Simulation summary

compound  space group  system  functional  calculated band gap [eV]
Au2AgAl  P4/mmm  (110) surface, 4.4 Å film  LDA (VWN)  0.0
InAsS3Se  P1, #1  -  HSE06 hybrid DFT  2.8
SrSnF6 (001) surface  Fm-3m, #225  8.7 Å film  HISS+SOC  8.9
BeCN2  I-4m2  -  r2SCAN+rVV10  4.1